Simulation summary

optB88-vdW//rev-vdW-DF2 predicts that CH2CCH* + O* → CH2CC* + OH* on Ir(211) (remark: not checked against measurements) has a reaction energy (each species adsorbed separately) of -0.09 eV. rev-vdW-DF2//r²SCAN+rVV10 predicts that the reaction O-H* + HfCl4 → O-HfCl3* + HCl on amorphous Si2N2O substrate exposing 1.7 NH2, 3.4 OH and 3.4 NH sites per square nanometer (surface cell area 1.18 nm²) (remark: not checked against measurements; its edge-sharing tetrahedra may be unusually reactive; one patch of a glass that a learned potential made; the slab has a lower form) has a reaction energy (from the separated reactants to the separated products) of -0.29 eV.